First-principles data

formula & space group & case & theory & remark & result \\
\hline
Pt3Cu5 & Cmmm & Zn substituting for Cu (site 1 of 3), 1 in 20 & r2SCAN+SOC & doubtful: it includes the strain energy of another functional's geometry & substitution energy -0.77 eV \\
CoGaPtTi & #160 & neutral V$_\text{Co}$, simulation box of 32 atoms & GGA-PBEsol & - & spin polarisation near the Fermi level 9.21 %; total spin magnetic moment of the cell 1.042 μB; max. atomic spin moment m$_s$ 1.320 μB \\